Simulation summary

[HSE06 hybrid DFT] β-GaS (space group P63/mmc, No. 194): lattice constant a = 3.599 Å, lattice constant c = 17.284 Å; vs experiment: a = 3.59, c = 15.44 Å (α, hexagonal)
[MS2] Be3Al2Si6O18 (space group P6/mcc): elastic constant C33 = 288 GPa, elastic constant C44 = 64.1 GPa, elastic constant C66 = 88.6 GPa; vs experiment: C33 257 GPa (beryl), C44 66.1 GPa (hexagonal, single crystal, 298 K), C66 97.25 GPa (beryl)